Simulation summary

Crystal & Space group & Case & Method & Remark & ΔE$_f$ [eV atom⁻¹] \\
\hline
Cs2Cd2Br3Cl3 & R-3m & 1 + 1 superlattice & GGA-PBEsol & - & -1.44 \\
Ag$_2$InGaSe$_4$ & #17 & 2:2 superlattice & SevenNet-0 (machine-learned potential) & - & -0.44 \\
LaYH$_2$O$_4$ & #6 & 1:1 superlattice & GGA-PBEsol & - & -2.69 \\
Pt2GeSi & Pmc21 & - & r²SCAN & - & -0.57 \\
GaAlNAs & P3m1 & - & r²SCAN & doubtful: it includes the strain energy of another functional's geometry & -0.34 \\
PbSnSSe & P4/mmm & - & rev-vdW-DF2 & - & -0.57 \\
TaVCN & #156 & - & r²SCAN & - & -0.77 \\
Pd$_2$GeSi & #26 & - & r²SCAN & - & -0.46 \\
La$_3$Sc & #44 & - & r²SCAN & - & 0.06 \\
SnGe3 & Pmn21 & - & SevenNet-l3i5 (machine-learned potential) & - & 0.02 \\
In$_2$Al$_4$As$_4$BiP & #156 & 1:1 superlattice & r²SCAN & - & -0.41 \\
Li$_4$Hf$_2$TaV & #25 & 1:1 superlattice & GGA-PBEsol & - & 0.40 \\